First-principles data

| Formula | Symmetry | Functional | Formation energy [eV per atom] |
|---|---|---|---|
| Zr2SeS | P-3m1, #164 | MACE-MPA-0 (machine-learned potential) | -1.42 |
| Ag2In4BiSbSe4 | C222, #21 | r²SCAN | -0.36 |